First-principles data

At the PW6B95-D3(BJ)//ωB97X-D3(BJ) level, the reactant complex of the gas-phase ligand exchange Al(CH3CH(CH3)O)(CH3)2 + AlCl3 → Al(CH3)2Cl + Al(CH3CH(CH3)O)Cl2 (singlet) (remark: not checked against measurements) shows a relative enthalpy at 298 K (vs. separated reactants) of -122.0 kJ mol⁻¹.
At the PW6B95-D3(BJ)//ωB97X-D3(BJ) level, the product complex of the gas-phase reaction Ru(cyclo[CHCHCHCHN])(EtCp) + SiH(NH2)3 → RuH(EtCp) + Si(NH2)3(cyclo[NCHCHCHCH]) (singlet; second reactant: a molecular model of a hydride on nitride; surface modeled: silicon nitride) (remark: not checked against measurements) shows a relative enthalpy at 298 K (vs. separated reactants) of 35.0 kJ mol⁻¹.
At the PBE0-D3(BJ)//ωB97X-D3(BJ) level, the reactant complex for HfI₄ + B(OH)(OSiH₃)₂ → Hf(OB(OSiH₃)₂)I3 + HI in the gas phase (singlet; second reactant: a molecular model of boron's hydroxyl; surface modeled: silica) (remark: not checked against measurements) shows a relative enthalpy at 298 K (vs. separated reactants) of -50.1 kJ mol⁻¹.
According to ωB97M-V//ωB97X-D3(BJ), the product complex for the gas-phase protonolysis reaction Rh(CH₂CHCH₂)(CO)₂ + HI → RhI(CO)₂ + CH₃CHCH₂ (singlet state) (remark: not checked against measurements) has a relative enthalpy at 298 K (vs. separated reactants) of -118.3 kJ mol⁻¹.
According to PW6B95-D3(BJ)//ωB97X-D3(BJ), the reactant complex for gas-phase abstraction from AlF₃ by SiCl₃ to give AlF₂ and SiCl₃F (spin multiplicity 2) (remark: not checked against measurements) has a relative enthalpy at 298 K (vs. separated reactants) of -53.9 kJ mol⁻¹.
At the r2SCAN-D4//ωB97X-D3(BJ) level, the reactant complex of the gas-phase oxidative addition Ir(acac) + CH3OH → IrH(CH3O)(acac) (singlet; acac: acetylacetonate) (remark: not checked against measurements) shows a relative enthalpy at 298 K (vs. separated reactants) of -118.0 kJ mol⁻¹.
According to r2SCAN-D4//ωB97X-D3(BJ), an intermediate in the gas-phase exchange of ligands between NbI₅ and AlCl₃ to give NbClI₄ and AlCl₂I (singlet spin state, old bonds retained alongside the new) (remark: not checked against measurements) has a relative enthalpy at 298 K (vs. separated reactants) of -77.2 kJ mol⁻¹.
At the ωB97M-V//ωB97X-D3(BJ) level, the product complex of the gas-phase protolysis IrCp(CO)2 + HI → IrI(CO)2 + CpH (singlet state) (remark: not checked against measurements) shows a relative enthalpy at 298 K (vs. separated reactants) of -56.3 kJ mol⁻¹.